DFT results

Formula, Space group, System, Theory, Remark, Result
Y5Ge3, P63/mcm, r²SCAN geometry, HSE, -, mean Fermi velocity 2.80 ×10⁵ m/s
N on Si's site with added H near the interface of SiO2 on Si(001), -, 2.8 Å into the Si from interface 1, r²SCAN, one site in one model; includes a wider rearrangement of the stack; not checked against measurements, binding energy (positive if bound) relative to a free H atom (charge 0 before and after) 3.13 eV; binding energy (positive if bound) relative to a free H atom (Fermi level at the VBM of Si) 3.13 eV; binding energy (positive if bound) relative to a free H atom (Fermi level at mid-gap of Si) 3.08 eV; binding energy (positive if bound) relative to a free H atom (Fermi level at the CBM of Si) 2.70 eV